Simulation summary

Within DFT (PBEsol), the (010) surface of monoclinic ZrO2 [P21/c] (10.4 Å film) is found to have a surface energy of 2.5 J m⁻². Experiment gives ZrO2 (monoclinic, P21/c) a mean surface energy of 3.4 J/m² (surface enthalpy, anhydrous surface, averaged over facets, calorimetry on nanoparticles).